Calculated properties

| Compound | Space group | Method | Energy above hull [meV/atom] | Cohesive energy [eV/atom] | Density [g/cm³] | Formation energy with spin-orbit coupling [eV/atom] |
|---|---|---|---|---|---|---|
| Al(TeO3)F | P21/c, #14 | r²SCAN | 0.0 | 4.89 | 5.04 | -2.334 |